First-principles data

non-crystalline InGaZnO4 formed by cooling at 3 kelvin per picosecond, O atom (bonded to 3 In and 1 Zn; 3.18 Å from the defect) at an O vacancy holding one H (charge +1; as H on metal; the missing O was bonded to 1 In, 1 Ga and 1 Zn; nearest metals In at 1.7 Å, Ga at 2.1 Å, Zn at 2.2 Å, Zn at 2.8 Å and Ga at 3.0 Å)
functional: HSE06 on r2SCAN geometries
remark: such values missed their lab check; a learned potential made the glass
¹⁷O quadrupolar coupling constant C_Q: -1.68 MHz